Calculated properties

Compound & Symmetry & Method & Remark & Result \\
\hline
ZnNiLu$_2$O$_6$ & #12 & DFT-HSE06 & - & theoretical direct band gap 2.766 eV \\
HfTlAg$_3$S$_4$ & #215 & BEEF-vdW & without LO-TO splitting & top zone-centre optical mode 373 cm^-1 \\